Within DFT-r2SCAN, Ta₂W₃Ni₄ (space group I4mm, no. 107) is found to have a net moment of 0.00 μB per atom.

Mn₇Pt₂I₁₄ (space group P3̄, no. 147) was studied in r2SCAN+U+rVV10 (remark: the magnetic order is undecided), where its net moment equals 0.22 μB per atom.

NaSr₃Ir₂Ta₂O₁₂ (space group R3̄, no. 148) was studied in DFT-r2SCAN, where its net moment equals 0.05 μB per atom.

Within r2SCAN+rVV10, Ni11Ge2Se4 (space group P4mm) (remark: the magnetic order is undecided) is found to have a net moment of 0.00 μB per atom.

Within DFT-HSE06, Bi₁₂PdTa₂WO₂₈ (space group P1, no. 1) is found to have a net moment of 0.00 μB per atom.

cubic silver oxide (space group Pn3̄m, no. 224) was studied in DFT-r2SCAN, where its net moment equals 0.00 μB per atom.

Within DFT-r2SCAN, LaGa₆ (space group P4/nbm, no. 125) is found to have a net moment of 0.00 μB per atom.

Within DFT-r2SCAN, Sr₄PdSe₃ (space group R3̄m, no. 166) is found to have a net moment of 0.00 μB per atom.

Cu₆GaGe (space group P6̄m2, no. 187) was studied in DFT-r2SCAN, where its net moment equals 0.00 μB per atom.

Within DFT-r2SCAN, Li2Zr7N10 (space group C2/m) is found to have a net moment of 0.00 μB per atom.

Cr₂Si (space group Fddd, no. 70) was studied in revTPSS, where its net moment equals 0.00 μB per atom.

Within DFT-r2SCAN, In₂Mo₅O₁₀ (space group P1̄, no. 2) is found to have a net moment of 0.00 μB per atom.

NiV2O6 (space group Pbcn) was studied in HSEsol (remark: the magnetic order is undecided), where its net moment equals 0.22 μB per atom.

Within r2SCAN+rVV10, ordered In₀.₁₂₅Ga₀.₈₇₅As (space group F4̄3m, no. 216) is found to have a net moment of 0.00 μB per atom.

YBe2 (space group P6/mmm) was studied in DFT-r2SCAN, where its net moment equals 0.00 μB per atom.

Within DFT-r2SCAN, NaLi₃Mg₄Sb₄O₁₆ (space group C2, no. 5) is found to have a net moment of 0.00 μB per atom.

Within DFT-r2SCAN, ZrIr (space group Pnma, no. 62) is found to have a net moment of 0.00 μB per atom.

Within r2SCAN+rVV10, ordered In₀.₅Al₀.₅N (space group Pmc2₁, no. 26) is found to have a net moment of 0.00 μB per atom.

Y₃IrO₆ (space group R3̄, no. 148) was studied in r2SCAN+rVV10, where its net moment equals 0.00 μB per atom.

Na₃La(O₂)₃ (space group P2₁3, no. 198) was studied in DFT-r2SCAN, where its net moment equals 0.00 μB per atom.

Ni6RuZn (space group I41/amd) was studied in DFT-r2SCAN, where its net moment equals 0.26 μB per atom.

Within DFT-r2SCAN, LiPd2Sn (space group Fm-3m) is found to have a net moment of 0.00 μB per atom.

Within DFT-r2SCAN, Mg3Ti2C (space group P63/mmc) is found to have a net moment of 0.00 μB per atom.

AcAg₂Cd₈Tl (space group I4₁/amd, no. 141) was studied in DFT-r2SCAN, where its net moment equals 0.00 μB per atom.

Ti₃VC₄ (space group Cmmm, no. 65) was studied in DFT-r2SCAN, where its net moment equals 0.00 μB per atom.

TaAlGe (space group Cmcm, no. 63) was studied in DFT-PBEsol, where its net moment equals 0.00 μB per atom.

Within DFT-r2SCAN, Fe6CoAu2 (space group P4/nmm) (remark: the magnetic order is undecided) is found to have a net moment of 2.03 μB per atom.

Within DFT-r2SCAN, La₁₆Ti₁₅ReGe₁₆ (space group I4̄2m, no. 121) (remark: the magnetic order is undecided) is found to have a net moment of 0.00 μB per atom.

Within DFT-r2SCAN, Hf₂ZrTaO₃NS₄ (space group P1, no. 1) is found to have a net moment of 0.00 μB per atom.

Os2Si2TeSe (space group P21) was studied in DFT-PBEsol, where its net moment equals 0.00 μB per atom.

CaCo₃As₈O₁₆ (space group P4̄b2, no. 117) was studied in r2SCAN+U, where its net moment equals 0.00 μB per atom.

Within r2SCANh, Ag15Pd2Ir15S32 (space group R-3m) is found to have a net moment of 0.00 μB per atom.